{"compound": "AgCuIn", "space_group": "Cm", "system": "+3% biaxial strain in the (001) plane", "method": "GGA-PBEsol", "computed band gap [eV]": 0.00}
{"compound": "Cs4HfSnCl12", "space_group": "R-3m", "method": "GGA-PBEsol", "cell volume per atom [Å3/atom]": 30.7}
{"compound": "CrMoN2", "space_group": "Pmma", "method": "r²SCAN", "remark": "doubtful: the cells may differ in a second way, such as a distortion that only some of them made, so their differences needn't come from the stated change", "density of electronic states g(E) within roughly 0.4 eV on either side of the Fermi level [states/eV per atom]": 0.564}
{"compound": "Rb2MnSe2", "space_group": "Ibam", "system": "+2.4% biaxial strain in the (100) plane", "method": "AM05", "highest spin moment of any atom [μ_B]": 4.413}
{"compound": "HfZrSi2O8", "space_group": "C2/m", "method": "PBE+D3(BJ)", "a [Å]": 14.34, "lattice parameter b [Å]": 3.050, "c-axis length [Å]": 6.891, "density [g cm⁻³]": 5.006, "average nearest-neighbor distance [Å]": 1.788, "lattice parameter β (conventional cell) [deg]": 92.75}
{"compound": "CV2", "space_group": "P-3m1", "system": "(0001) in-plane biaxial strain of +2.25%, no out-of-plane cell relaxation", "method": "GGA-PBEsol", "density of electronic states g(E) within roughly 0.2 eV on either side of the Fermi level [states/eV per atom]": 0.597, "Fermi-surface average of vF [10⁵ m/s]": 2.121, "E_strain [meV atom⁻¹]": 19.23, "mean biaxial stress (tension positive) [GPa]": 12.22}
{"compound": "Cd7S6Se", "space_group": "R3m", "system": "ε_biax = -1.5% in the (0001) plane", "method": "GGA-PBE", "a [Å]": 4.157, "c-axis length [Å]": 73.34, "density [g cm⁻³]": 4.803, "average nearest-neighbor distance [Å]": 2.564, "min. Cd–1NN distance [Å]": 2.554, "distance from Cd to its farthest first-shell neighbor [Å]": 2.670}
{"compound": "Mg2H2GeO5", "space_group": "Imm2", "method": "GGA-PBEsol", "remark": "doubtful", "hole effective mass (harmonic mean over directions) [m_e]": 5.927}
{"compound": "HfGeN2", "space_group": "C2/m", "method": "GGA-PBE", "remark": "doubtful", "hole effective mass (harmonic mean over directions) [m_e]": 0.275}
{"compound": "Li7TaSe6", "space_group": "R3", "method": "MACE-MPA-0 (machine-learned potential)", "formation energy per atom [eV atom⁻¹]": -1.07}
{"compound": "Sc4InAl3N8", "space_group": "C2/m", "system": "-0.5% [100] uniaxial strain", "method": "GGA-PBE", "a [Å]": 13.61, "lattice parameter b [Å]": 3.082, "c-axis length [Å]": 10.29, "density [g cm⁻³]": 4.791, "average nearest-neighbor distance [Å]": 2.128, "min. Al–1NN distance [Å]": 2.064}
{"compound": "Zr3C2", "space_group": "R3m", "method": "PET-OMAD-S (machine-learned potential)", "cell volume per atom [Å3/atom]": 15.4}
{"compound": "SnGe", "space_group": "P6_3/mmc", "method": "GGA-PBEsol", "formation energy per atom [eV atom⁻¹]": 0.15}
{"compound": "Au2PdSn2Sb", "space_group": "P-4m2", "method": "GGA-PBE", "density of electronic states g(E) within roughly 0.2 eV on either side of the Fermi level [states/eV per atom]": 0.444}
{"compound": "In2GaSb3", "space_group": "Cc", "system": "ε_biax = +1% in the (010) plane", "method": "PET-OMat-S+D3(BJ) (machine-learned potential)", "cell volume per atom [Å3/atom]": 33.3}
{"compound": "rhombohedral bismuth iron oxide", "system": "ε_biax = +3% in the (0001) plane", "method": "GGA-PBE", "magnetization M [μB per atom]": 0.00, "observed": "BiFeO3 (perovskite): saturation moment per atom = 0.01 μB (in a saturating field, 5 K, weak ferromagnetism of canted antiferromagnet, epitaxial film, SQUID magnetometry)"}
{"compound": "PbRu2HfO6", "space_group": "P4/mmm", "method": "MACE-MPA-0 (machine-learned potential)", "formation energy per atom [eV atom⁻¹]": -1.28}
{"compound": "NiWF6", "space_group": "R-3", "method": "PET-OMat-S (machine-learned potential)", "cell volume per atom [Å3/atom]": 14.3}
{"compound": "EuMnO2", "space_group": "R-3m", "system": "ε_biax = +1% in the (0001) plane", "method": "GGA-PBE", "remark": "not the ground state", "Fermi-surface average of vF [10⁵ m/s]": 1.269, "highest spin moment of any atom [μ_B]": 6.461, "E_strain [meV atom⁻¹]": 1.638, "mean biaxial stress (tension positive) [GPa]": 1.945}
{"compound": "V2TaTiC4", "space_group": "P2/c", "system": "(100) in-plane biaxial strain of +1.5%, no out-of-plane cell relaxation", "method": "GGA-PBE", "remark": "doubtful", "E_strain [meV atom⁻¹]": 9.495}
{"compound": "Na2TaNbO6", "space_group": "R3", "system": "ε_biax = +2% in the (0001) plane", "method": "r²SCAN", "E_strain [meV atom⁻¹]": 7.221, "mean biaxial stress (tension positive) [GPa]": 4.915}
{"compound": "aluminium nitride", "space_group": "F-43m", "system": "+0.75% [111] uniaxial strain", "method": "MEAM (force field)", "E_strain [meV atom⁻¹]": 0.474, "uniaxial stress (+ tensile, − compressive) [GPa]": 1.960}
{"compound": "Hf3ZrO8", "space_group": "P-4m2", "system": "ε_biax = +1.6% in the (100) plane", "method": "AM05", "computed band gap [eV]": 4.21}
{"compound": "Bi2FeAlO6", "space_group": "R3", "system": "-1% uniaxial strain along [0001]", "method": "MACE-MPA-0 (machine-learned potential)", "remark": "not the ground state", "cell volume per atom [Å3/atom]": 12.3}